rhombohedral SnFeLa$_{2}$O$_{6}$ [R$\bar{3}$]
functional: r2SCAN+U
average spin moment m$_{s}$ per Fe site including the moments it induces: 4 Bohr magnetons

rhombohedral ZrH$_{2}$Te [R3m]
functional: r2SCAN meta-GGA
K/G: 1.51
longitudinal sound velocity: 5.11 km/s
shear wave velocity: 3.03 km/s
Debye velocity: 3.35 km/s
Debye temperature θ$_{D}$: 412 K
κ$_{min}$: 1.1 W m⁻¹ K⁻¹

monoclinic GaIr$_{2}$ [C2/m]
functional: r2SCAN meta-GGA
bare plasma frequency ω$_{pl}$: 4.89 eV
Fermi-surface rms average of v$_{F}$: 4.80 ×10⁵ m/s
ρ$_{0λ}$ product: 10.9 ×10⁻¹⁶ Ω m²
ħω_p,min: 3.79 eV
ħω_p (max): 5.76 eV
figure of merit ρλ along the optimal transport axis: 8.50 ×10⁻¹⁶ Ω m²

CuIrF6 [P-1]
functional: r2SCAN+U
saturation magnetization: 0.24 T

orthorhombic In$_{2}$O$_{3}$ [Pnma]
functional: r2SCAN shifted to the HSE06 gap
index of refraction for a-polarized light (589 nm): 2.45
refractive index n$_{b}$ at 589 nm: 2.37
refractive index along the c axis at 589 nm: 2.40
measured: In2O3 (Ia-3): refractive index 1.95 (at 1250 nm)

monoclinic Al$_{2}$Ca$_{3}$N$_{4}$ [C2/m]
functional: r2SCAN shifted to the HSE06 gap
long-wavelength refractive index: 2.18
ε$_{inf}$: 4.76
optical constant n at 589 nm: 2.29
long-wavelength refractive-index anisotropy: 0.110
birefringence at 589 nm: 0.153
direct absorption onset at α = 1 μm⁻¹: 2.76 eV

triclinic C$_{10}$H$_{14}$AuF$_{3}$N$_{5}$O$_{2}$P [P$\bar{1}$]
functional: r2SCAN+rVV10
mean atoms-in-molecules (AIM) charge on Au: 0.10 e
mean atoms-in-molecules (AIM) charge on C: 0.64 e
mean atoms-in-molecules (AIM) charge on P: 2.09 e
mean atoms-in-molecules (AIM) charge on O: -1.27 e
mean atoms-in-molecules (AIM) charge on N: -1.31 e
mean atoms-in-molecules (AIM) charge on H: 0.18 e

orthorhombic Sn$_{5}$Ag$_{3}$Sr$_{2}$ [Ibam]
functional: r2SCAN meta-GGA
Sr-site V$_{zz}$: 1.94 ×10²¹ V/m²
EFG asymmetry parameter η at the Sr site: 0.60
modulus of the strontium nuclear quadrupole coupling e²Qq/h: 14.3 MHz
maximum strontium nuclear quadrupole resonance (NQR) frequency: 2.31 MHz

orthorhombic Al$_{5}$PdNiCa [Imm2]
functional: r2SCAN meta-GGA
C44: 47.3 GPa
C55: 52.6 GPa
C66: 67.1 GPa

tetragonal Pt$_{2}$MnMo [P4/mmm]
functional: r2SCAN meta-GGA
d(log moment)/d(log volume): 0.92
bulk modulus −V(∂P/∂V): 220 GPa

trigonal Ga$_{3}$In$_{6}$Br$_{14}$ [P3]
functional: r2SCAN+rVV10
mean atoms-in-molecules (AIM) charge on In: 0.75 e
mean atoms-in-molecules (AIM) charge on Ga: 1.26 e
mean atoms-in-molecules (AIM) charge on Br: -0.59 e

tetragonal V$_{4}$SiAs$_{2}$ [I4/mcm]
functional: r2SCAN meta-GGA
remark: metallic, and in good metals electrons carry most of the heat
K/G: 1.19
longitudinal sound velocity: 6.16 km/s
shear wave velocity: 3.87 km/s
Debye velocity: 4.26 km/s
Debye temperature θ$_{D}$: 518 K
κ$_{min}$: 1.3 W m⁻¹ K⁻¹